* AlCl₃* on bixbyite Y₂O₃(111) fluorinated with 3.1 bridging F per nm², molecularly adsorbed at 0.52 per nm²: HSE06-D3//r2SCAN+rVV10 (remark: not checked against measurements; counts from the monomer, though the vapour can be largely dimers) E_slab+ads − E_slab − E_ads,free -3.81 eV
* the gas-phase dissociative electron attachment e⁻ + C2F → CF⁻ + C, parent molecule: fluoroethynyl radical: r2SCAN-D4//ωB97X-D3(BJ) (remark: not checked against measurements) thermodynamic threshold energy at 0 K 4.73 eV
* Si-face 4H-SiC(0001) with 1 ML of H in on-top sites, surface Si atom (bonded to 3 C, and to O of the adsorbate; level with the adsorbate-free surface's top heavy atom; one of 2 alike) beside reacted O3 (split into OH (with H from the slab, on Si) and HO2 (with H from the slab, on Si)), coverage 1.02 × 10¹⁴ cm⁻²: r2SCAN+rVV10 (remark: other products may be lower) minimum bond distance r_min(Si–C) 1.87 Å, distance from Si to its farthest bonded C neighbor 1.88 Å, bond length between surface Si and adsorbate O 1.64 Å
* Ir_4 on clean RuAl(110), lowest-energy geometry found, no chemical reaction with the support: DFT (PBEsol) (remark: the same calculation in r2SCAN+rVV10 missed its lab check; a larger cell may hold a lower, longer shape) cluster binding energy per atom vs. separated adatoms on the surface (positive = bound) 0.52 eV, reaction energy for cluster(N) → cluster(N−1) + isolated adatom, all adsorbed 0.70 eV, formation energy per atom with respect to bulk metal 0.97 eV, per-atom atomisation energy of the adsorbed cluster into gas-phase atoms, leaving the clean slab 7.41 eV, dissociation energy into adsorbed 2-atom and 2-atom clusters 0.54 eV
* IrAl in Pm-3m, Co on Al's site: r2SCAN + defect scattering theory (remark: not checked against measurements; may not be converged with the cell's size; spin-orbit coupling would change it; the functionals differ widely) Δρ0/c in the dilute limit 9.12 μΩ cm per at.%
* gaseous MoO2⁻, quartet, anion of: molybdenum dioxide: PBE0-D3(BJ)//ωB97X-D3(BJ) (remark: the doublet is spin-contaminated, so the true gap may differ much) electronic energy of the S = 1/2 state relative to the S = 3/2 state 0.43 eV
* gas-phase reaction SiCl3(CH2CH2CH3) + SiH(OSiH3)3 → Si(OSiH3)3(SiCl2(CH2CH2CH3)) + HCl, second reactant: a molecular model of a hydride; surface modeled: silica: ωB97X-D3(BJ) Si-Si distance (new bond in the first product) 2.32 Å, Si-Si Mayer bond order (new bond in the first product) 0.89, reaction-centre Si charge in the first product by Hirshfeld partitioning 0.28 e, r_H–Cl (new bond in product 2) 1.28 Å, Mayer bond order of the second product's new hydrogen–chlorine bond 0.99
* InGaZnO₄:Mg (R3m, 11.1% substitution on the Zn site, [Mg] = 1.4×10²¹ cm⁻³), Ga and Zn ordered into separate layers, periodic impurities in the neutral charge state, lattice vectors from r2SCAN before doping, SOC off: LAK on r2SCAN geometries (remark: not checked against measurements) electron–dopant scattering potential (rms matrix element × cell volume) for states 0.73 Å⁻¹ apart and 1.51 eV from the band edge 15 eV Å³